First-principles data

compound, space group, system, method, result
cubic Lu₂Sc₂C₃, I2₁3, "temperature: 600, bands: hse06, carriers: holes, doping: 19", "AMSET without the carriers' screening of phonons (r2SCAN's bands fitted to HSE06's, with spin-orbit coupling)", "AMSET-calculated hole mobility μ_h at 600 K 87 cm² V⁻¹ s⁻¹; μ_h (AMSET, 600 K, second-best axis) 87 cm² V⁻¹ s⁻¹; ratio of POP to total scattering rate for holes in the pristine crystal at T = 600 K 97 %; inverse hole lifetime due to polar phonons in the impurity-free crystal at 600 K 67.6 per ps; μ_p from AMSET at 600 K and 10¹⁹ holes/cm³ 79 cm² V⁻¹ s⁻¹; electrical conductivity σ computed with AMSET for 10¹⁹ cm⁻³ hole doping at 600 K 127 S/cm"
LiZr2Rh2CuSn2, R3m, "temperature: 600, bands: hse06, carriers: holes, doping: 19", "AMSET without the carriers' screening of phonons (r2SCAN's bands fitted to HSE06's, with spin-orbit coupling)", "AMSET-calculated hole mobility μ_h at 600 K 29 cm² V⁻¹ s⁻¹; μ_h (AMSET, 600 K, second-best axis) 30 cm² V⁻¹ s⁻¹; ratio of POP to total scattering rate for holes in the pristine crystal at T = 600 K 93 %; inverse hole lifetime due to polar phonons in the impurity-free crystal at 600 K 72.2 per ps; μ_p from AMSET at 600 K and 10¹⁹ holes/cm³ 27 cm² V⁻¹ s⁻¹; electrical conductivity σ computed with AMSET for 10¹⁹ cm⁻³ hole doping at 600 K 43 S/cm"
rhombohedral Cu₃Au₃Ta₂Te₈, R3m, "temperature: 600, bands: hse06, carriers: holes, doping: 19", "AMSET without the carriers' screening of phonons (r2SCAN's bands fitted to HSE06's, with spin-orbit coupling)", "AMSET-calculated hole mobility μ_h at 600 K 156 cm² V⁻¹ s⁻¹; μ_h (AMSET, 600 K, second-best axis) 162 cm² V⁻¹ s⁻¹; ratio of POP to total scattering rate for holes in the pristine crystal at T = 600 K 88 %; inverse hole lifetime due to polar phonons in the impurity-free crystal at 600 K 20.0 per ps; μ_p from AMSET at 600 K and 10¹⁹ holes/cm³ 91 cm² V⁻¹ s⁻¹; electrical conductivity σ computed with AMSET for 10¹⁹ cm⁻³ hole doping at 600 K 145 S/cm"
monoclinic Hg₃WO₄, C2/c, "temperature: 600, bands: hse06, carriers: holes, doping: 19", "AMSET without the carriers' screening of phonons (r2SCAN's bands fitted to HSE06's, with spin-orbit coupling)", "AMSET-calculated hole mobility μ_h at 600 K 9 cm² V⁻¹ s⁻¹; μ_h (AMSET, 600 K, second-best axis) 8 cm² V⁻¹ s⁻¹; ratio of POP to total scattering rate for holes in the pristine crystal at T = 600 K 96 %; inverse hole lifetime due to polar phonons in the impurity-free crystal at 600 K 322.7 per ps; μ_p from AMSET at 600 K and 10¹⁹ holes/cm³ 8 cm² V⁻¹ s⁻¹; electrical conductivity σ computed with AMSET for 10¹⁹ cm⁻³ hole doping at 600 K 13 S/cm"
orthorhombic AgCu₂PSe₄, Pmn2₁, "temperature: 600, bands: hse06, carriers: holes, doping: 19", "AMSET without the carriers' screening of phonons (r2SCAN's bands fitted to HSE06's, with spin-orbit coupling)", "AMSET-calculated hole mobility μ_h at 600 K 33 cm² V⁻¹ s⁻¹; μ_h (AMSET, 600 K, second-best axis) 35 cm² V⁻¹ s⁻¹; ratio of POP to total scattering rate for holes in the pristine crystal at T = 600 K 88 %; inverse hole lifetime due to polar phonons in the impurity-free crystal at 600 K 57.4 per ps; μ_p from AMSET at 600 K and 10¹⁹ holes/cm³ 25 cm² V⁻¹ s⁻¹; electrical conductivity σ computed with AMSET for 10¹⁹ cm⁻³ hole doping at 600 K 40 S/cm"
rock-salt indium mononitride, Fm3̄m, -, "AMSET without the carriers' screening of phonons (r2SCAN's bands fitted to HSE06's, with spin-orbit coupling)", "AMSET-calculated hole mobility μ_h at 600 K 18 cm² V⁻¹ s⁻¹; AMSET-calculated p-type power factor maximized over carrier concentration at 600 K 87.7 μW/(cm K²); S (AMSET, p = 10¹⁹ cm⁻³, T = 600 K) 585 μV K⁻¹; p-type zT_max at 600 K for an assumed κ_lat 2.46; μ_h (AMSET, 600 K, second-best axis) 18 cm² V⁻¹ s⁻¹; inverse hole lifetime due to polar phonons in the impurity-free crystal at 600 K 150.4 per ps"
monoclinic PbSn₂GeTe₄, Pm, -, "AMSET without the carriers' screening of phonons (r2SCAN's bands fitted to HSE06's, with spin-orbit coupling)", "AMSET-calculated hole mobility μ_h at 600 K 81 cm² V⁻¹ s⁻¹; S (AMSET, p = 10¹⁹ cm⁻³, T = 600 K) 265 μV K⁻¹; μ_h (AMSET, 600 K, second-best axis) 109 cm² V⁻¹ s⁻¹; inverse hole lifetime due to polar phonons in the impurity-free crystal at 600 K 75.1 per ps; ratio of POP to total scattering rate for holes in the pristine crystal at T = 600 K 92 %; electrical conductivity σ computed with AMSET for 10¹⁹ cm⁻³ hole doping at 600 K 123 S/cm"
monoclinic Cd₃Se₂S, Cc, -, "AMSET without the carriers' screening of phonons (r2SCAN's bands fitted to HSE06's, with spin-orbit coupling)", "AMSET-calculated hole mobility μ_h at 600 K 10 cm² V⁻¹ s⁻¹; AMSET-calculated p-type power factor maximized over carrier concentration at 600 K 8.4 μW/(cm K²); S (AMSET, p = 10¹⁹ cm⁻³, T = 600 K) 424 μV K⁻¹; p-type zT_max at 600 K for an assumed κ_lat 0.38; μ_h (AMSET, 600 K, second-best axis) 9 cm² V⁻¹ s⁻¹; inverse hole lifetime due to polar phonons in the impurity-free crystal at 600 K 190.9 per ps"